First-principles data

r2SCAN+rVV10 predicts that XeF2 adsorbed on the clean GaAs(110) surface (coverage 0.74 per nm², reacted: split into Xe (unbound), F (on Ga) and F (on As), 2 Xe-F bonds opened) has a shortest F-Ga bond length between adsorbate and surface of 1.78 Å and a shortest F-As bond length between adsorbate and surface of 1.77 Å.